Computed values

Within RPBE, RhSi (P213) (B20 structure, in tension along [110], other stresses relaxed) (remark: not checked against measurements; the crystal gives way abruptly) is found to have a critical engineering strain εc at peak tensile stress of 8.4 %. Ni₂Si (Pnma) (isostructural with Co₂Si, axes chosen so that b < a < c, pulled parallel to [100], only the axial stress nonzero) was studied in RPBE (remark: not checked against measurements), where its critical engineering strain εc at peak tensile stress equals 6.2 %.